Calculated properties

We ran transition-state theory on RPBE with r2SCAN+rVV10's prefactor on In adatom at a close-packed Au(100) step (remark: the same calculation in r2SCAN+rVV10 missed its lab check on barriers) and found that its rate per path of hopping along the step's foot (25 °C) is 8e+08 s⁻¹, its rate per path of hopping along the step's foot (100 °C) is 4.1e+09 s⁻¹, its rate per path of hopping along the step's foot (250 °C) is 2.7e+10 s⁻¹ and its rate per path of hopping along the step's foot (400 °C) is 7.5e+10 s⁻¹. When Ag adatom at a close-packed Pt(100) step is calculated with transition-state theory on RPBE with r2SCAN+rVV10's prefactor (remark: the same calculation in r2SCAN+rVV10 missed its lab check on barriers), the rate per path of hopping along the step's foot (25 °C) is 1e+08 s⁻¹, the rate per path of hopping along the step's foot (100 °C) is 8e+08 s⁻¹, the rate per path of hopping along the step's foot (250 °C) is 8.5e+09 s⁻¹ and the rate per path of hopping along the step's foot (400 °C) is 3.1e+10 s⁻¹. When Ag adatom at a close-packed Ta(110) step is calculated with transition-state theory on PBEsol (remark: the same calculation in r2SCAN+rVV10 missed its lab check on barriers; the search for paths was incomplete), the rate per path of hopping along the step's foot (25 °C) is 1.3e+07 s⁻¹, the rate per path of hopping along the step's foot (100 °C) is 1.3e+08 s⁻¹, the rate per path of hopping along the step's foot (250 °C) is 2e+09 s⁻¹ and the rate per path of hopping along the step's foot (400 °C) is 8.9e+09 s⁻¹. We ran transition-state theory on PBEsol with r2SCAN+rVV10's prefactor on a single Mg adatom at a close-packed step of Ir(100) (remark: the same calculation in r2SCAN+rVV10 missed its lab check on barriers) and found that its rate per path of hopping along the step's foot (25 °C) is 530000 s⁻¹, its rate per path of hopping along the step's foot (100 °C) is 1.3e+07 s⁻¹, its rate per path of hopping along the step's foot (250 °C) is 5.4e+08 s⁻¹ and its rate per path of hopping along the step's foot (400 °C) is 4.2e+09 s⁻¹. We ran transition-state theory on RPBE with PBEsol's prefactor on one Al adatom at the A step of Ti(0001), the step with a square microfacet (remark: the same calculation in r2SCAN+rVV10 missed its lab check on barriers) and found that its rate per path of hopping along the step's foot (25 °C) is 3.1e+06 s⁻¹, its rate per path of hopping along the step's foot (100 °C) is 5.3e+07 s⁻¹, its rate per path of hopping along the step's foot (250 °C) is 1.4e+09 s⁻¹ and its rate per path of hopping along the step's foot (400 °C) is 8.4e+09 s⁻¹. We ran transition-state theory on PBEsol with r2SCAN+rVV10's prefactor on a single Ti adatom at an A step (with a square microfacet) of Mg(0001) (remark: the same calculation in r2SCAN+rVV10 missed its lab check on barriers; the adatom is metastable, as it's lower once it enters or rearranges the surface) and found that its rate per path of hopping along the step's foot (25 °C) is 1.7e+07 s⁻¹, its rate per path of hopping along the step's foot (100 °C) is 1.9e+08 s⁻¹, its rate per path of hopping along the step's foot (250 °C) is 3.1e+09 s⁻¹ and its rate per path of hopping along the step's foot (400 °C) is 1.4e+10 s⁻¹. When one Zn adatom at the A step of Ni(111), the step with a square microfacet is calculated with transition-state theory on r2SCAN+rVV10 with RPBE's prefactor (remark: this method missed its lab check on barriers), the rate per path of hopping along the step's foot (25 °C) is 1.4e+07 s⁻¹, the rate per path of hopping along the step's foot (100 °C) is 1.7e+08 s⁻¹, the rate per path of hopping along the step's foot (250 °C) is 2.8e+09 s⁻¹ and the rate per path of hopping along the step's foot (400 °C) is 1.3e+10 s⁻¹. We ran transition-state theory on r2SCAN+rVV10 on a single Al adatom at a B step (with a triangular microfacet) of Zn(0001) (remark: this method missed its lab check on barriers; the adatom is metastable, as it's lower once it enters or rearranges the surface) and found that its rate per path of hopping along the step's foot (25 °C) is 1.3e+09 s⁻¹, its rate per path of hopping along the step's foot (100 °C) is 6.5e+09 s⁻¹, its rate per path of hopping along the step's foot (250 °C) is 4.1e+10 s⁻¹ and its rate per path of hopping along the step's foot (400 °C) is 1.1e+11 s⁻¹. We ran transition-state theory on r2SCAN+rVV10 on one Co adatom at the A step of Ag(111), the step with a square microfacet (remark: this method missed its lab check on barriers) and found that its rate per path of hopping along the step's foot (25 °C) is 990000 s⁻¹, its rate per path of hopping along the step's foot (100 °C) is 2.1e+07 s⁻¹, its rate per path of hopping along the step's foot (250 °C) is 6.8e+08 s⁻¹ and its rate per path of hopping along the step's foot (400 °C) is 4.7e+09 s⁻¹. We ran transition-state theory on r2SCAN+rVV10 with PBEsol's prefactor on one Rh adatom at the A step of Pd(111), the step with a square microfacet (remark: this method missed its lab check on barriers; the adatom is metastable, as it's lower once it enters or rearranges the surface; the slab's magnetism may be an artefact) and found that its rate per path of hopping along the step's foot (25 °C) is 670 s⁻¹, its rate per path of hopping along the step's foot (100 °C) is 62000 s⁻¹, its rate per path of hopping along the step's foot (250 °C) is 1.1e+07 s⁻¹ and its rate per path of hopping along the step's foot (400 °C) is 1.9e+08 s⁻¹.